Q: What does optB88-vdW give for chlorine replacing nitrogen in delta′-NbN (1-in-18 replacement)?
A: The near-Fermi-level density of states (DOS, window half-width ≈ 0.4 eV) is 0.232 states/eV per atom.

Q: What does DFT (PBEsol) give for a neutral silicon-on-molybdenum antisite in MoSi₃C₄ in P3m1 (32-atom simulation cell)?
A: The near-Fermi-level density of states (DOS, window half-width ≈ 0.4 eV) is 0.238 states/eV per atom.

Q: What does DFT (PBEsol) give for Fe2W in P63/mmc (remark: doubtful)?
A: The near-Fermi-level density of states (DOS, window half-width ≈ 0.4 eV) is 1.177 states/eV per atom, the spin polarisation near the Fermi level is 6.09 % and the largest local spin magnetic moment μ_spin is 0.998 μ_B.

Task: estimate the r2SCAN meta-GGA result for ZnCuO₂ in P3m1 (remark: doubtful).
Answer: near-Fermi-level density of states (DOS, window half-width ≈ 0.4 eV) 0.686 states/eV per atom

Q: What does DFT-LDA give for gallium replacing silicon (site 3 of 4) in ordered Hf₀.₅Ti₀.₅Si₂ in Amm2 (25% Ga doping)?
A: The near-Fermi-level density of states (DOS, window half-width ≈ 0.4 eV) is 0.305 states/eV per atom.

Q: What does r2SCAN meta-GGA give for phosphorus replacing carbon in Nb₂C in P3̄m1 (doped at 1 in 9, biaxially strained by -1% in the (0001) plane)?
A: The near-Fermi-level density of states (DOS, window half-width ≈ 0.4 eV) is 0.404 states/eV per atom.

Task: estimate the r2SCAN meta-GGA result for FeTa₃ in Fm3̄m.
Answer: near-Fermi-level density of states (DOS, window half-width ≈ 0.4 eV) 0.747 states/eV per atom

Task: estimate the DFT (PBEsol) result for Ti₄Ge₂Ni₅Si in C2.
Answer: near-Fermi-level density of states (DOS, window half-width ≈ 0.4 eV) 0.815 states/eV per atom

Q: What does DFT (PBEsol) give for gallium replacing antimony in BiNb₆Sb in Pm3̄ (1-in-4 replacement) (remark: doubtful)?
A: The near-Fermi-level density of states (DOS, window half-width ≈ 0.4 eV) is 0.691 states/eV per atom.

Task: estimate the r2SCAN meta-GGA result for scandium replacing hafnium in Rh₃Hf in Pm3̄m (1-in-8 replacement).
Answer: near-Fermi-level density of states (DOS, window half-width ≈ 0.4 eV) 0.826 states/eV per atom

Task: estimate the PBE+D3(BJ) result for Li2CdPb in Fm-3m (remark: doubtful).
Answer: near-Fermi-level density of states (DOS, window half-width ≈ 0.4 eV) 0.264 states/eV per atom

Q: What does r2SCAN meta-GGA give for ScHf₃N₄ in Pm3̄m (remark: doubtful)?
A: The near-Fermi-level density of states (DOS, window half-width ≈ 0.4 eV) is 0.255 states/eV per atom.